Calculated properties

α-quartz GeO$_2$, aluminum–silicon defect pair (AlGe–SiGe), charge state -1, C1 symmetry | PBEsol at r2SCAN's lattice | average distance between the defect Si atom and 4 neighboring O atoms 1.636 Å | average distance between the defect Al atom and 4 neighboring O atoms 1.757 Å
θ-Al$_2$O$_3$ (#12), gallium–silicon defect pair (GaAl–SiAl), charge state +1, C1 symmetry | RPBE at r2SCAN's lattice | average distance between the defect Si atom and 4 neighboring O atoms 1.653 Å
ZnO, copper–silicon defect pair (CuZn–SiZn), charge state +2, C1 symmetry | HSE06 at r2SCAN's lattice | average distance between the defect Si atom and 4 neighboring O atoms 1.657 Å
HfZrO$_4$ (#7), silicon–tantalum defect pair (SiHf–TaHf), polar orthorhombic polymorph, Hf/Zr ordered in alternate (001) layers, net charge +1, local symmetry C1 | PBEsol at r2SCAN's lattice | average distance between the defect Si atom and 4 neighboring O atoms 1.688 Å
bixbyite In$_2$O$_3$ (#206), silicon–vacancy defect pair (SiIn–VO), charge state +3, C1 symmetry | DFT (r2SCAN) | average distance between the defect Si atom and 4 neighboring O atoms 1.677 Å | total spin magnetic moment 0 μ_B